Simulation summary

Formula & Symmetry & Method & Computed energy gap [eV] & experiment \\
\hline
Li2Sr2ZrS5 & C2/m & hybrid DFT (HSE06) & 1.72 & - \\
ScPd$_{9}$Sb$_{2}$ & P4/mmm & DFT (r2SCAN) & 0.00 & - \\
Rb$_{2}$KGaSb$_{2}$ & Ibam & hybrid DFT (HSE06) & 1.33 & - \\
C$_{8}$H$_{6}$F$_{3}$NO & P$\bar{1}$ & hybrid DFT (HSE06) & 4.46 & - \\
C$_{7}$H$_{16}$F$_{3}$NO$_{3}$S & P$\bar{1}$ & hybrid DFT (HSE06) & 7.87 & - \\
Li$_{2}$CaNpSe$_{4}$ & P2/m & DFT (r2SCAN) & 1.08 & - \\
2H-YCuO$_{2}$ & P6$_{3}$/mmc & hybrid DFT (HSE06) & 3.95 & YCuO2 (phase not stated): optical gap = 3.5 eV \\
NaCrAsO & Pmma & hybrid DFT (HSE06) & 0.00 & - \\
K$_{2}$BaCr$_{2}$O$_{8}$ & R$\bar{3}$m & GW (G0W0 from r2SCAN) & 5.58 & - \\
C$_{15}$H$_{12}$CrN$_{2}$O$_{2}$S$_{2}$ & P$\bar{1}$ & hybrid DFT (HSE06) & 3.05 & - \\
BaY(BO$_{3}$)$_{2}$ & C2/c & hybrid DFT (HSE06) & 0.00 & - \\
GeB$_{3}$ & Imma & DFT (r2SCAN) & 1.87 & - \\
CsBiZnTe$_{3}$ & Cmcm & hybrid DFT (HSE06) & 0.90 & - \\
Na$_{4}$Co$_{7}$(PO$_{4}$)$_{6}$ & Cm & hybrid DFT (HSE06) & 4.10 & - \\
C$_{13}$H$_{8}$CuN$_{7}$S & P2$_{1}$/m & r2SCAN+rVV10 & 0.47 & - \\
AsSe & Pmma & r2SCAN+rVV10 & 0.00 & AsSe (amorphous): optical gap = 1.55 eV (298 K, photon energy where absorption coefficient is about 8 cm-1, optical transmission) \\